First-principles data

orthorhombic PbCdSe₂ (No. 26)
functional: PBEsol
remark: without LO-TO splitting
highest phonon wavenumber at q = 0 (without LO–TO splitting): 190 cm⁻¹